{"compound": "ZnHgSe2", "space_group": "#31", "system": "neutral Se monovacancy (V_{Se}) (next to 1 Hg and 3 Zn), 32-atom cell, from the pure elements", "method": "PET-OMat-S (machine-learned potential)", "E_f [eV]": 1.64}
{"compound": "GaHg2CuTe4", "space_group": "#121", "system": "Pb substitutional on Cu (Pb_{Cu}), 1 in 4", "method": "WC", "remark": "doubtful", "substitutional energy [eV]": 0.68}
{"compound": "TaTe4 (tantalum tetratelluride)", "space_group": "#15", "system": "Er substitutional on Ta (Er_{Ta}), 1 in 6", "method": "PET-OMat-S (machine-learned potential)", "substitutional energy [eV]": -1.76}
{"compound": "HgSbP (11-20)", "space_group": "#156", "system": "7.7 Å film", "method": "EV93", "electron affinity χ [eV]": 3.43}
{"compound": "Ag3Cs3P2", "space_group": "#166", "method": "DFT (PBEsol)", "ΔHf [eV atom⁻¹]": -0.33}
{"compound": "NiFe2", "space_group": "#62", "method": "DFT (PBEsol)", "atomic volume [Å³/atom]": 10.8}
{"compound": "Pb5S2I6", "space_group": "#12", "system": "nanosheet, 3 layers", "method": "HSE12s", "CBM effective mass [m₀]": 0.40}
{"compound": "cotunnite-type calcium fluoride", "system": "neutral F monovacancy (V_{F}) (4-fold site), 24-atom cell", "method": "DFT (LDA)", "total spin moment per cell [μ_B]": 1, "largest on-site spin moment [μ_B]": 0.287}
{"compound": "Yb2La2Se5S", "space_group": "#8", "method": "DFT (r2SCAN)", "atomic volume [Å³/atom]": 26.3}
{"compound": "FeSi2", "space_group": "P4/mmm", "system": "Ru substituting for Si, 1 in 16", "method": "HISS", "average DOS within approximately ±0.4 eV of the Fermi level [states/eV per atom]": 0.147}
{"compound": "CuHfSc (110)", "space_group": "#107", "system": "6.7 Å film", "method": "r2SCAN+SOC", "work function Φ [eV]": 3.44}
{"compound": "SnAl7Ag8", "space_group": "#8", "system": "far pair", "method": "PET-OMAD-S (machine-learned potential)", "pair interaction energy E_int (negative values indicate attraction) [eV]": -0.197}
{"compound": "CuAuCaGe2", "space_group": "#119", "method": "DFT (r2SCAN)", "average DOS within approximately ±0.4 eV of the Fermi level [states/eV per atom]": 0.304}
{"compound": "HgCd2Mg2S5 (010)", "space_group": "#8", "system": "4.1 Å film", "method": "DFT (r2SCAN)", "electron affinity χ [eV]": 3.64}
{"compound": "B3N2P (100)", "space_group": "#119", "system": "4.2 Å film", "method": "r2SCAN+D3(BJ)-ATM", "work function Φ [eV]": 5.13}
{"compound": "Eu (europium)", "space_group": "#194", "system": "(10-10) facet, 9.9 Å film", "method": "DFT (PBEsol)", "magnetic moment [Bohr magnetons per atom]": 7.67}
{"compound": "CdMgO2 (010)", "space_group": "#59", "system": "9.0 Å film", "method": "OFR2", "computed Eg [eV]": 1.43}
{"compound": "Sn2Ga3Au8 (100)", "space_group": "#12", "system": "13.4 Å film", "method": "BEEF-vdW", "remark": "doubtful", "average DOS within approximately ±0.2 eV of the Fermi level [states/eV per atom]": 0.407}
{"compound": "TaHfC2", "space_group": "#166", "system": "Zr substitutional on Ta (Zr_{Ta}), 1 in 7", "method": "DFT (PBEsol)", "average DOS within approximately ±0.4 eV of the Fermi level [states/eV per atom]": 0.259}
{"compound": "Ta2VO6", "space_group": "P-31m", "system": "(11-20) surface, 5.2 Å film", "method": "DFT (PBEsol)", "work function Φ [eV]": 4.41}
{"compound": "Mg2Sc2Co", "space_group": "I4/mmm", "system": "(001) surface, 10.0 Å film", "method": "DFT (LDA)", "work function Φ [eV]": 3.16}
{"compound": "Co4ZrP2 (001)", "space_group": "#136", "system": "3.5 Å film", "method": "hybrid DFT (HSE06)", "remark": "doubtful", "ionization potential [eV]": 4.35}
{"compound": "Au4RhBa8", "space_group": "#166", "system": "neutral Rh on the Au site (Rh_{Au}) (site 1 of 2), 26-atom cell", "method": "DFT (PBEsol)", "average DOS within approximately ±0.4 eV of the Fermi level [states/eV per atom]": 0.736}
{"compound": "Sn3GeO4", "space_group": "#1", "method": "r2SCANh", "remark": "doubtful: it includes the strain energy of another functional's geometry", "ΔH_mix relative to GeO (Pca21) and SnO (Pca21) [meV/atom]": -6.753}